Simulation summary

crystal  space group  system  method  remark  result
ZnBe2Se3  #9  arsenic incorporated on the selenium sublattice (site 1 of 3), 1 out of 18  HLE17  -  net spin moment of the cell 0.996 μB; largest spin moment on one atom 0.326 μB
CrMo(110) slab  #221  6.3 Å thick film  DFT (LDA)  -  work function 5.07 eV
NbZr2CN2  #164  -  DFT (LDA)  -  density of states within about 0.4 eV of the Fermi level 0.328 states/eV per atom
Cu4Co3  #160  gold incorporated on the copper sublattice (site 3 of 4), with 25% gold  PBEsol+DMFT  -  largest lasting moment of a d shell in the paramagnet 1.086 μB; largest instantaneous moment of a d shell 1.684 μB
CrMoW2C3N  #1  -  DFT-r2SCAN  doubtful: the cells may be in different spin or electronic states, so their differences needn't come from the stated change  density of states within about 0.4 eV of the Fermi level 0.265 states/eV per atom; energy of mixing from W2MoCrN4 and W2MoCrC4 in the P-62m structure -39.74 meV/atom
Zn5Zr4Hf  #123  tantalum incorporated on the hafnium sublattice, 1 out of 4  PET-MAD-S 1.6+D3(BJ) (machine-learned potential)  -  substitution energy 0.67 eV
AlGaNAs(100) slab  #31  5.2 Å thick film  DFT-r2SCAN  -  mean distance to the nearest neighbour 2.015 Å; distance between the film's outermost nuclei 4.552 Å; shortest distance between two atoms 1.820 Å
Sr2TaO4  I4/mmm  neutral O vacancy (next to 1 Ta), 35-atom cell, from the pure elements  DFT-PBEsol  -  formation energy 5.67 eV